DFT results

| Crystal | Symmetry | Method | Result |
|---|---|---|---|
| Ni12Sn3Bi | No. 123 | r²SCAN | unscreened plasma energy of free electrons 2.16 eV; least unscreened plasma energy over polarisations 1.87 eV; lowest plasmon 16.39 eV; plasmonic quality −ε1/ε2 at 633 nm 0.70; sunlight absorbed by an opaque piece 35 %; daylight through a 10 nm film 28 % |
| Sr2Rh3AuSn4 | P-4m2 | r²SCAN | unscreened plasma energy of free electrons 4.23 eV; least unscreened plasma energy over polarisations 2.78 eV; lowest plasmon 11.83 eV; plasmonic quality −ε1/ε2 at 633 nm 0.55; sunlight absorbed by an opaque piece 36 %; daylight through a 10 nm film 40 % |
| TmRuGe | Pnma | r²SCAN | unscreened plasma energy of free electrons 3.12 eV; least unscreened plasma energy over polarisations 2.19 eV; lowest plasmon 17.60 eV; sunlight absorbed by an opaque piece 49 %; daylight through a 10 nm film 28 %; width of hyperbolic range 0.00 eV |
| Sr2Ag4InGa3 | No. 115 | r²SCAN | unscreened plasma energy of free electrons 5.18 eV; least unscreened plasma energy over polarisations 3.06 eV; lowest plasmon 10.04 eV; plasmonic quality −ε1/ε2 at 633 nm 1.2; sunlight absorbed by an opaque piece 27 %; daylight through a 10 nm film 36 % |
| Ag12GaAl6 | No. 148 | r²SCAN | unscreened plasma energy of free electrons 5.89 eV; least unscreened plasma energy over polarisations 5.61 eV; lowest plasmon 9.48 eV; plasmonic quality −ε1/ε2 at 633 nm 0.99; sunlight absorbed by an opaque piece 23 %; daylight through a 10 nm film 24 % |
| TiVPd | No. 129 | r²SCAN | unscreened plasma energy of free electrons 3.16 eV; least unscreened plasma energy over polarisations 2.46 eV; lowest plasmon 9.69 eV; sunlight absorbed by an opaque piece 41 %; daylight through a 10 nm film 17 %; width of hyperbolic range 0.00 eV |
| Zr6NiS2 | No. 189 | r²SCAN | unscreened plasma energy of free electrons 3.02 eV; least unscreened plasma energy over polarisations 1.54 eV; lowest plasmon 12.53 eV; plasmonic quality −ε1/ε2 at 633 nm 0.03; sunlight absorbed by an opaque piece 40 %; daylight through a 10 nm film 21 % |
| Ba3BiTe2O9 | P-3m1 | r²SCAN | unscreened plasma energy of free electrons 2.65 eV; least unscreened plasma energy over polarisations 2.45 eV; lowest plasmon 0.97 eV; interband onset 1.14 eV; width of clear window above plasmon 0.17 eV; sunlight absorbed by an opaque piece 76 % |
| Rb4AuO | No. 63 | r2SCAN+rVV10 | unscreened plasma energy of free electrons 1.60 eV; least unscreened plasma energy over polarisations 0.86 eV; lowest plasmon 6.15 eV; sunlight absorbed by an opaque piece 78 %; daylight through a 10 nm film 90 %; width of hyperbolic range 0.00 eV |
| Ca2Ni3Sn | No. 166 | r²SCAN | unscreened plasma energy of free electrons 4.08 eV; least unscreened plasma energy over polarisations 3.32 eV; lowest plasmon 13.04 eV; plasmonic quality −ε1/ε2 at 633 nm 0.62; sunlight absorbed by an opaque piece 37 %; daylight through a 10 nm film 42 % |
| ordered Ba0.5Sr0.5Ga | No. 123 | r²SCAN | unscreened plasma energy of free electrons 4.61 eV; least unscreened plasma energy over polarisations 3.23 eV; lowest plasmon 3.89 eV; width of clear window above plasmon 0.00 eV; plasmonic quality −ε1/ε2 at 633 nm 0.39; sunlight absorbed by an opaque piece 37 % |
| La2SbTe | No. 166 | r2SCAN+rVV10 | unscreened plasma energy of free electrons 4.00 eV; lowest plasmon 1.23 eV; width of clear window above plasmon 0.28 eV; sunlight absorbed by an opaque piece 62 %; daylight through a 10 nm film 50 %; width of hyperbolic range 0.00 eV |